First-principles data

PBEsol run on Sr2AlTaO6 (I4/m) finished: relative permittivity εr (electronic contribution, averaged over directions) = 4.384, direction-averaged n(0) = 2.094, optical birefringence (extraordinary minus ordinary) = -0.001
PBEsol run on Zn2GeSiAs4 (I-4) (remark: doubtful) finished: relative permittivity εr (electronic contribution, averaged over directions) = 14.75, orientation-averaged phonon thermal conductivity at 300 K = 16.88 W m-1 K-1, phonon thermal conductivity κph in the plane normal to c at 300 K = 17.14 W m-1 K-1, c-axis lattice thermal conductivity at 300 K = 16.36 W m-1 K-1, κl,avg (300 K, no isotope scattering) = 17.40 W m-1 K-1, direction-averaged n(0) = 3.841
r2SCAN run on Ga4Se2Te3S (P1) (remark: doubtful) finished: relative permittivity εr (electronic contribution, averaged over directions) = 7.683, direction-averaged n(0) = 2.772
PBEsol run on KBiSSe (R3m) finished: relative permittivity εr (electronic contribution, averaged over directions) = 8.556, direction-averaged n(0) = 2.925